PBEsol gives CuZn7Zr8 (Cmmm) (middle pair) a density of states within about 0.4 eV of the Fermi level of 0.678 states/eV per atom.
PBEsol predicts that a Fe-on-Rh substitution in Al3Cu2Hf3Rh (P31m) (1 in 6) has a density of states within about 0.4 eV of the Fermi level of 0.683 states/eV per atom.
PBEsol gives BPd4Pt2Y2 (I4/mmm) a density of states within about 0.4 eV of the Fermi level of 0.359 states/eV per atom.
LDA predicts that a Sn-on-Al substitution (3-fold site) in AlBa2 (P-62m) (11.1% Sn) has a density of states within about 0.4 eV of the Fermi level of 1.178 states/eV per atom.
r2SCAN predicts that FeMnPtTi (F-43m) (remark: doubtful) has a density of states within about 0.4 eV of the Fermi level of 0.449 states/eV per atom, a spin polarisation near the Fermi level of 25.65 % and a largest spin moment on one atom of 3.623 μB.
MVS predicts that a neutral vacancy on the Cu sublattice (site 2 of 3) in Cu3Zr (C2/m) (36-atom cell) has a density of states within about 0.4 eV of the Fermi level of 0.840 states/eV per atom.
r2SCAN+D3(BJ) gives Mo2NbS10Ti2 (Cm) a density of states within about 0.4 eV of the Fermi level of 0.471 states/eV per atom.
HSE06 predicts that a neutral B interstitial defect in C4Nb3Ti5 (Cm) (24-atom cell) has a density of states within about 0.4 eV of the Fermi level of 0.380 states/eV per atom.
HSE12 predicts that a neutral Co interstitial in CaRuCoSi2 (I-4m2) (25-atom cell) has a density of states within about 0.4 eV of the Fermi level of 0.328 states/eV per atom.
r2SCAN predicts that CdS12Ta5 (P3) (far pair) has a density of states within about 0.4 eV of the Fermi level of 0.331 states/eV per atom.
r2SCAN+SOC predicts that a Si-on-In substitution in In3Mg4 (P6_3/m) (16.7% Si) has a density of states within about 0.4 eV of the Fermi level of 0.393 states/eV per atom.
HSE06 gives Ge substituting for Si in WRu3Si2 (P4/mmm) (5.56% Ge) (remark: doubtful) a density of states within about 0.4 eV of the Fermi level of 0.273 states/eV per atom.
HSE06 predicts that a Sn-on-Al substitution in Al2Pt3Sr (P6/mmm) (1 in 12) has a density of states within about 0.4 eV of the Fermi level of 0.224 states/eV per atom.
r2SCAN+D3(BJ)-ATM predicts that a neutral vacancy on the Au sublattice (next to 3 Ag and 9 Au) in Ag2Au5 (P-1) (28-atom cell) has a density of states within about 0.4 eV of the Fermi level of 0.259 states/eV per atom.
PBEsol predicts that PbSiCSn (C2) (remark: doubtful: it relaxed to a cell whose proportions differ from the given one's by over 8%) has a density of states within about 0.4 eV of the Fermi level of 0.221 states/eV per atom.
HISS gives a neutral Sc-on-Ga antisite defect in CoGaNiSc (F-43m) (32-atom cell) a density of states within about 0.4 eV of the Fermi level of 0.242 states/eV per atom, a spin polarisation near the Fermi level of 50.93 %, a net spin moment of the cell of 8.051 μB and a largest spin moment on one atom of 1.617 μB.
r2SCAN gives AlCuPt (P-3m1) a density of states within about 0.4 eV of the Fermi level of 0.322 states/eV per atom.
r2SCAN+SOC predicts that F6KPt (R-3m) has a density of states within about 0.4 eV of the Fermi level of 0.420 states/eV per atom.
r2SCAN predicts that a C-on-N substitution in Mn8N (Fm-3m) (1 in 4) (remark: doubtful: the cells may be in different spin or electronic states, so their differences needn't come from the stated change) has a density of states within about 0.4 eV of the Fermi level of 0.712 states/eV per atom, a spin polarisation near the Fermi level of -28.26 %, a net spin moment of the cell of 5.112 μB and a largest spin moment on one atom of 4.074 μB.
r2SCAN predicts that a Ga-on-Pt substitution in BaCuPt (P-6m2) (1 in 8) has a density of states within about 0.4 eV of the Fermi level of 0.429 states/eV per atom.
WC predicts that a neutral Al vacancy (site 2 of 2) in Ti2NbRu6Al3 (C2/m) (24-atom cell) has a density of states within about 0.4 eV of the Fermi level of 0.804 states/eV per atom.
HSE06 gives a neutral W-on-Ta antisite (site 3 of 3) in Ti5Ta5W2 (C2/m) (36-atom cell) a density of states within about 0.4 eV of the Fermi level of 0.942 states/eV per atom.
AM05 gives Co5NiAg2 (Cm) a density of states within about 0.4 eV of the Fermi level of 1.071 states/eV per atom, a spin polarisation near the Fermi level of -66.02 % and a largest spin moment on one atom of 1.620 μB.
HSE06 gives CuS4TiZr (Imma) a density of states within about 0.4 eV of the Fermi level of 0.373 states/eV per atom.
PBEsol gives a neutral Mn-on-Pt antisite defect (next to 2 Mn and 10 Pt) in MnPt8 (I4/mmm) (27-atom cell) a density of states within about 0.4 eV of the Fermi level of 1.070 states/eV per atom, a spin polarisation near the Fermi level of 29.93 % and a largest spin moment on one atom of 3.713 μB.
WC predicts that Cu5Al11 (P4mm) has a density of states within about 0.4 eV of the Fermi level of 0.323 states/eV per atom.
MS0 gives Al6HfSc3Zn2 (R3m) a density of states within about 0.4 eV of the Fermi level of 0.589 states/eV per atom.
PBEsol gives a neutral Pb-on-Zr antisite (8-fold site) in Zr5Pb3Sb (P63/mcm) (36-atom cell) a density of states within about 0.4 eV of the Fermi level of 0.571 states/eV per atom.
vdW-DF-C09 predicts that a Zr-on-La substitution in CaCoLa2O6 (R-3) (1 in 8) has a density of states within about 0.4 eV of the Fermi level of 0.436 states/eV per atom, a spin polarisation near the Fermi level of -66.06 %, a net spin moment of the cell of 2.996 μB and a largest spin moment on one atom of 0.694 μB.
r2SCAN+rVV10 gives a Pt-on-Pd substitution (site 3 of 4) in keithconnite (Pd20Te7) (1 in 20) a density of states within about 0.4 eV of the Fermi level of 0.431 states/eV per atom.
PBEsol predicts that antiperovskite La3InN (Pm-3m) has a density of states within about 0.4 eV of the Fermi level of 0.572 states/eV per atom.
SG4 gives a Ti-on-In substitution in AuIn2 (Fm-3m) (25% Ti) a density of states within about 0.4 eV of the Fermi level of 0.505 states/eV per atom.